Simulation summary

SO$_2$ on an otherwise clean Mo(110) surface (coverage 0.89 per nm², intact) was studied in rev-vdW-DF2 (remark: at best metastable, as a reacted form is lower in r2SCAN+rVV10), where its shortest S(adsorbate)-Mo(surface) bond length equals 2.37 Å.